C10H12IN5O3 (P21)
functional: r2SCAN+rVV10
theoretical bandgap energy: 3.51 eV

CaBiF5 (C2/c, no. 15)
functional: HSE06
theoretical bandgap energy: 5.24 eV

Rb2TlCrBr6 (P21/c, no. 14)
functional: HSE06
theoretical bandgap energy: 2.57 eV

CrTiCl6 (C2/c, no. 15)
functional: r2SCAN+U+rVV10
theoretical bandgap energy: 1.46 eV

Ag3Cl2F (I4/mmm, no. 139)
functional: r²SCAN
theoretical bandgap energy: 1.12 eV

La2AcPuO8 (P2/m, no. 10)
functional: HSE06
theoretical bandgap energy: 2.09 eV

C14H9F3N4O (P-1, no. 2)
functional: HSE06
theoretical bandgap energy: 3.36 eV

NaLiGeSe3 (Cmcm)
functional: HSE06
theoretical bandgap energy: 0.85 eV

Zr3CSe3 (P21/m, no. 11)
functional: r²SCAN
theoretical bandgap energy: 0.00 eV

SrCu2F8 (I422)
functional: HSE06
theoretical bandgap energy: 3.97 eV

Sr2ZrGeO6 (Fm-3m)
functional: GW (G0W0@r2SCAN)
theoretical bandgap energy: 6.62 eV

Sr2P3 (P21/c, no. 14)
functional: HSE06
theoretical bandgap energy: 1.70 eV

Ho5Tc2O12 (C2/m, no. 12)
functional: HSE06
remark: 4f levels left out
theoretical bandgap energy: 1.21 eV

CoRhSi (Cmcm)
functional: r²SCAN
theoretical bandgap energy: 0.00 eV

Mn2UNpO8 (Cmmm)
functional: HSE06
theoretical bandgap energy: 1.32 eV

CeCrS3 (Pnma, no. 62)
functional: HSE06
theoretical bandgap energy: 0.99 eV